Simulation summary

At the r²SCAN+U level, Li₂Co₃F₈ (space group P4₃32, no. 212) (remark: the magnetic order is undecided) shows a net moment of 0.69 μB/atom. At the r²SCAN+rVV10 level, BaGeTeO₆ (space group P6̄c2, no. 188) shows a net moment of 0.00 μB/atom. According to r²SCAN, Li₃Mg₄Hf₉Cd₂ (space group R3, no. 146) has a net moment of 0.00 μB/atom. At the r²SCAN level, NpVB4 (space group Cmmm) shows a net moment of 0.48 μB/atom. According to r²SCAN+U+rVV10, AlCrF₅ (space group C2/m, no. 12) (remark: the magnetic order is undecided) has a net moment of 0.57 μB/atom. According to r²SCAN, Rb₂Zr₄O₉ (space group R3̄m, no. 166) has a net moment of 0.00 μB/atom. According to r²SCAN, RbOH (space group Cmc2₁, no. 36) has a net moment of 0.00 μB/atom. According to HSE06, CoF₃ (space group C2/c, no. 15) has a net moment of 0.00 μB/atom. According to r²SCAN+U, NeFe2F6 (space group Fm-3m) has a net moment of 0.00 μB/atom. According to r²SCAN, Sc2NiSn6 (space group Cmmm) has a net moment of 0.00 μB/atom. According to r²SCAN, Cs₄Pb₂Sn₇ (space group Imm2, no. 44) has a net moment of 0.00 μB/atom. According to r²SCAN, cubic MoO₃ has a net moment of 0.00 μB/atom.